Task: estimate the DFT-PBEsol result for Hf3SbTe3 (P63/m).
Answer: ωp,min over all directions 1.53 eV, largest principal plasma frequency 2.34 eV, RMS Fermi velocity vF,rms 2.71 10⁵ m/s, ρλ 42.0 10⁻¹⁶ Ω m², (ρλ)_min (best transport axis) 24.9 10⁻¹⁶ Ω m² and resistivity scaling figure of merit ρ0 × λ (worst axis) 64.2 10⁻¹⁶ Ω m²

Q: What does DFT-r2SCAN give for MgNi3Be2 (P4/mmm)?
A: The ωp,min over all directions is 5.91 eV, the largest principal plasma frequency is 6.59 eV, the RMS Fermi velocity vF,rms is 7.73 10⁵ m/s, the ρλ is 10.5 10⁻¹⁶ Ω m², the (ρλ)_min (best transport axis) is 8.6 10⁻¹⁶ Ω m² and the resistivity scaling figure of merit ρ0 × λ (worst axis) is 11.8 10⁻¹⁶ Ω m².

Task: estimate the DFT-PBE result for Y7Sc3Ge6 (P-62m).
Answer: ωp,min over all directions 1.50 eV, largest principal plasma frequency 1.66 eV, RMS Fermi velocity vF,rms 1.99 10⁵ m/s, ρλ 43.6 10⁻¹⁶ Ω m², (ρλ)_min (best transport axis) 34.0 10⁻¹⁶ Ω m² and resistivity scaling figure of merit ρ0 × λ (worst axis) 50.8 10⁻¹⁶ Ω m²

Task: estimate the DFT-PBEsol result for SrCuPF (P4/nmm).
Answer: ωp,min over all directions 0.35 eV, largest principal plasma frequency 4.39 eV, RMS Fermi velocity vF,rms 5.06 10⁵ m/s, ρλ 19.5 10⁻¹⁶ Ω m², (ρλ)_min (best transport axis) 13.1 10⁻¹⁶ Ω m² and transport spin polarization (negative if minority spins dominate) 0.0 %